Within DFT (r2SCAN), the (010) surface of Na2CeYSe4 (C2/m) (4.2 Å film) is found to have a theoretical bandgap of 0.93 eV.
Within DFT (LDA), the (100) surface of Ba2Sb (I4/mmm, tetragonal) (film 5.3 angstroms in thickness) is found to have an IP of 0.24 eV.
The (100) surface of Ge4Si (C2/m, monoclinic) (H-terminated 11.6 Å slab) was studied in DFT (PBE), where its centre-to-centre vertical distance between the film's highest and lowest atoms other than hydrogen equals 10.40 Å and its shortest distance between non-H atoms equals 2.419 Å.
Within WC, the (110) surface of rock-salt CrN (film 4.3 angstroms in thickness) (remark: not the ground state; doubtful: it includes the strain energy of another functional's geometry) is found to have an E_surf of 2.33 J/m2.
MgAg2 (C2/m, monoclinic) was studied in DFT (LDA), where its DOS within ~0.2 eV of EF equals 0.261 states/eV per atom.
Within PBE+D3(BJ), a sheet of Sb2Te3 (R-3m) (2 layers) is found to have an IP of 4.67 eV.
The (11-20) surface of AlBAsSb (R3m, rhombohedral) (film 3.9 angstroms in thickness) was studied in PET-MAD-S 1.6+D3(BJ) (machine-learned potential), where its E_surf equals 0.87 J/m2.
The (010) surface of CoNiSi2 (Pmc21) (11.5 Å film) was studied in DFT (PBEsol), where its mean nearest-neighbour distance equals 2.235 Å, its vertical distance between the film's topmost and bottommost nuclei equals 10.54 Å and its minimum interatomic distance equals 2.191 Å.
Within GFN1-xTB (tight binding), Ge7Sn3 (Imm2, orthorhombic) is found to have a vt (polycrystal) of 2.325 km s⁻¹ and a θD from the mean sound velocity of 260.0 K.
RhCuAl2 (C2/m) was studied in DFT (PBEsol), where its vt (polycrystal) equals 2.962 km s⁻¹ and its θD from the mean sound velocity equals 415.3 K.
Within PET-OMat-S (machine-learned potential), B4N3P (Cm, monoclinic) (remark: without LO-TO splitting) is found to have a highest Γ-point phonon frequency of 1054 1/cm.
The (110) surface of CsCl-type CsH (Pm-3m) (21.8 Å film) was studied in DFT (PBE), where its IP equals 2.88 eV.
Ge7C (P3m1, trigonal) was studied in DFT (PBEsol), where its cell parameter a equals 3.823 Å and its c equals 12.72 Å.
As measured, RbO3Cl (R3m) has a = 6.092, c = 8.173 Å (KBrO3 type) and a density of 3.184 g/cm³ (293 K). RbO3Cl (R3m, rhombohedral) was studied in DFT (PBE), where its cell parameter a equals 6.064 Å, its D_calc equals 2.863 g/cm³, its mean nearest-neighbour distance equals 1.820 Å and its Rb–neighbour distance averaged over the 9 closest atoms equals 3.132 Å.
The (11-20) surface of NiAs-type CrSb (film 8.0 angstroms in thickness) was studied in DFT (PBE), where its DOS within ~0.4 eV of EF equals 0.618 states/eV per atom, its spin polarization around the Fermi energy equals 42.56 % and its maximum site-projected spin moment equals 3.311 μ_B.
A nanosheet of PdTaNbS6 (Cm, monoclinic) (number of layers: 1) was studied in DFT (PBE), where its work function equals 5.60 eV.
Within DFT (PBEsol), the (10-10) surface of Pt2Al3 (P-3m1, trigonal) (film 7.3 angstroms in thickness) is found to have a theoretical bandgap of 0.00 eV.
Neutral V_Ge (next to 1 Si and 3 Sn) in SnSi2Ge3 (P3m1, trigonal) (24-atom simulation cell) was studied in DFT (PBE), where its DOS within ~0.4 eV of EF equals 0.234 states/eV per atom.
The (11-20) surface of HfMoN2 (P-6m2, hexagonal) (film 4.4 angstroms in thickness) was studied in revPBE, where its theoretical bandgap equals 0.00 eV.
Within r²SCAN+D3(BJ), SnPtSSe3 (Pm) is found to have a cell parameter a of 5.695 Å, a lattice constant b of 3.735 Å, a c of 6.437 Å and a β angle of the conventional unit cell of 91.47 °.
A nanosheet of WHfSe4 (Cm, monoclinic) (number of layers: 1) was studied in r²SCAN+D3(BJ), where its mean nearest-neighbour distance equals 2.575 Å, its thickness d from the bottommost to the topmost atom equals 3.452 Å, its cell parameter a equals 3.442 Å and its lattice constant b equals 6.064 Å.
A nanosheet of Al3GaTe2SeS was studied in DFT (PBEsol) (remark: doubtful), where its conduction band minimum below the vacuum level equals 4.00 eV.
Within rev-vdW-DF2, a nanosheet of 2H-WS2 (P63/mmc, hexagonal) (number of layers: 1) is found to have a mean nearest-neighbour distance of 2.416 Å, a thickness d from the bottommost to the topmost atom of 3.155 Å and a cell parameter a of 3.169 Å.
P_B in hexagonal ReB2 (with 6.25% phosphorus) was studied in AM05, where its DOS within ~0.4 eV of EF equals 0.163 states/eV per atom.